Simulation summary

SbF5 in C2/c; r2SCAN+rVV10; electron mass (along c): 0.73 m_e; electron mass (normal to the bc plane): 0.90 m_e; electron mass (along b): 0.92 m_e
Ag₃RuF₆ in P2₁/c; r2SCAN meta-GGA; electron mass (along b): 0.51 m_e; electron mass (at 3° from the normal to the bc plane): 0.54 m_e; electron mass (at 3° from c): 0.60 m_e
hexagonal potassium bismuthide in P6₃/mmc; r2SCAN+rVV10; electron mass (in the ab plane): 0.14 m_e; electron mass (along c): 0.10 m_e
CaYCuTe₂Se in Cmcm; r2SCAN+rVV10; electron mass (along a): 0.34 m_e; electron mass (along b): 0.90 m_e; electron mass (along c): 0.97 m_e
Li4PtTiO6 in C2; r2SCAN meta-GGA; electron mass (at 3° from a): 3.1 m_e; electron mass (along b): 5.1 m_e; electron mass (at 3° from the normal to the ab plane): 7.9 m_e
K2BaNpTe4 in P2/m; r2SCAN+rVV10; electron mass (along b): 2.5 m_e; electron mass (along a): 9.1 m_e
BaMn₃(P₂O₇)₂ in P2₁/c; r2SCAN+U; electron mass (at 6° from a): 0.46 m_e; electron mass (at 6° from the normal to the ab plane): 0.49 m_e; electron mass (along b): 0.52 m_e
C₁₃H₁₂BrCl₂NO₅ in P1̄; r2SCAN+rVV10; electron mass (at 31° from a): 8.8 m_e; electron mass (at 18° from [11−1]): 18 m_e
RbPuSn₂Br₈ in P1̄; r2SCAN+rVV10; electron mass (at 5° from a): 32 m_e
CrTe₂I in C2/m; r2SCAN+rVV10; electron mass (along b): 0.63 m_e; electron mass (at 15° from a): 1.2 m_e; electron mass (at 15° from the normal to the ab plane): 3.9 m_e
Mg₂Ga₂Se₄S in P3̄m1; r2SCAN+rVV10; electron mass (in the ab plane): 0.15 m_e; electron mass (along c): 0.29 m_e
alpha-cesium fluorosulfite; r2SCAN meta-GGA; electron mass (along a): 2.5 m_e; electron mass (along b): 7.8 m_e; electron mass (along c): 12 m_e
SrCa2PbSe4 in P2/m; r2SCAN+rVV10; electron mass (along b): 0.28 m_e; electron mass (at 8° from the normal to the ab plane): 0.39 m_e; electron mass (at 8° from a): 0.87 m_e
RbVO(SO4)2 in P212121; r2SCAN meta-GGA; electron mass (along a): 0.89 m_e
Cs₅InCl₆ in C2/m; r2SCAN+rVV10; electron mass (at 9° from [10−1]): 1.4 m_e; electron mass (along b): 2.0 m_e; electron mass (at 9° from [101]): 2.9 m_e
Cs2SrMgF6 in P4/mmm; r2SCAN meta-GGA; electron mass (in the ab plane): 0.46 m_e; electron mass (along c): 0.48 m_e